Computed values

Q: What does harmonic transition-state theory on r²SCAN+rVV10//rev-vdW-DF2 give for the reaction OSiO* → SiO* + O* on Ru/Si-terminated CsCl-type RuSi(110) (remark: the same calculation in rev-vdW-DF2 missed its lab check on barriers; the surface itself rearranges; a pose that displaces a surface atom is lower)?
A: The lg(k_fwd/s⁻¹) at 200 °C is 0.9, the lg(k_fwd/s⁻¹) at 300 °C is 3.1 and the lg(k_fwd/s⁻¹) at 400 °C is 4.6.

Q: What does harmonic transition-state theory on optB88-vdW//rev-vdW-DF2 give for the reaction Ni(Me-amd)* → Ni(CH3NC(CH3)NCH2)* + H* on Ni/Si-terminated NiSi(111) (Me-amd: N,N'-dimethylacetamidinate) (remark: the same calculation in rev-vdW-DF2 missed its lab check on barriers; the barrier may be too low, as DFT didn't follow the whole path)?
A: The lg(k_fwd/s⁻¹) at 200 °C is -0.8, the lg(k_fwd/s⁻¹) at 300 °C is 1.6, the lg(k_fwd/s⁻¹) at 400 °C is 3.3 and the log10 kb (s⁻¹ per site, unit coverages) at 300 °C is -2.4.

Task: estimate the harmonic transition-state theory on r²SCAN+rVV10//rev-vdW-DF2 result for Ta(HI)(NH)* → Ta(NH)* + HI* on the N-terminated ε-TaN(10-11) surface (remark: the same calculation in rev-vdW-DF2 missed its lab check on barriers).
Answer: lg(k_fwd/s⁻¹) at 200 °C 4.9, lg(k_fwd/s⁻¹) at 300 °C 6.3, lg(k_fwd/s⁻¹) at 400 °C 7.4 and log10 kb (s⁻¹ per site, unit coverages) at 300 °C 4.7

Task: estimate the harmonic transition-state theory on r²SCAN+rVV10//rev-vdW-DF2 result for the reaction cyclo[CH(SiH3)CHCHCHCH]* → cyclo[CH(SiH2)CHCHCHCH]* + H* on Ni-terminated δ-Ni2Si(100) (axes b < a < c) (remark: the same calculation in rev-vdW-DF2 missed its lab check on barriers; it probably has a faster way to split).
Answer: lg(k_fwd/s⁻¹) at 200 °C 13.0, lg(k_fwd/s⁻¹) at 300 °C 13.1, lg(k_fwd/s⁻¹) at 400 °C 13.1, log10 kb (s⁻¹ per site, unit coverages) at 300 °C 11.0 and log₁₀ of the surface reaction probability per collision from the gas phase at 300 °C 0.0

Q: What does harmonic transition-state theory on r²SCAN+rVV10//rev-vdW-DF2 give for the reaction Mo(NH)(OH)* → Mo(OH)N* + H* on Mo/N-terminated β-Mo2N(001) (remark: the same calculation in rev-vdW-DF2 missed its lab check on barriers)?
A: The lg(k_fwd/s⁻¹) at 200 °C is 1.0, the lg(k_fwd/s⁻¹) at 300 °C is 3.2, the lg(k_fwd/s⁻¹) at 400 °C is 4.7 and the log10 kb (s⁻¹ per site, unit coverages) at 300 °C is 3.4.

Q: What does harmonic transition-state theory on RPBE//rev-vdW-DF2 give for SiH3(a) → SiH2(a) + H(a) on the Mo(111) facet?
A: The lg(k_fwd/s⁻¹) at 200 °C is 10.7, the lg(k_fwd/s⁻¹) at 300 °C is 11.2, the lg(k_fwd/s⁻¹) at 400 °C is 11.5 and the log10 kb (s⁻¹ per site, unit coverages) at 300 °C is 8.5.

Q: What does harmonic transition-state theory on optB88-vdW//rev-vdW-DF2 give for the reaction O2* → 2 O* on Al/Co-terminated CoAl(110) (remark: the same calculation in rev-vdW-DF2 missed its lab check on barriers; it probably has a faster way to split)?
A: The lg(k_fwd/s⁻¹) at 200 °C is 13.0, the lg(k_fwd/s⁻¹) at 300 °C is 13.1, the lg(k_fwd/s⁻¹) at 400 °C is 13.1, the log10 kb (s⁻¹ per site, unit coverages) at 300 °C is -23.8 and the log₁₀ of the surface reaction probability per collision from the gas phase at 300 °C is 0.0.

Q: What does harmonic transition-state theory on rev-vdW-DF2 give for the reaction Al(N(CH3)2)(CH3)* → Al(N(CH3)2)* + CH3* on W(110) (remark: this method missed its lab check on barriers)?
A: The lg(k_fwd/s⁻¹) at 200 °C is 5.7, the lg(k_fwd/s⁻¹) at 300 °C is 6.6, the lg(k_fwd/s⁻¹) at 400 °C is 7.3 and the log10 kb (s⁻¹ per site, unit coverages) at 300 °C is 6.0.